Calculated properties

Compound & Symmetry & Functional & Remark & Energy of mixing from KInGe2O6 and KInSi2O6 in the C2/c structure [meV/atom] \\
\hline
ordered KInSi1.5Ge0.5O6 & P1 & r²SCAN+D3(BJ) & doubtful: it includes the strain energy of another functional's geometry & 2.708 \\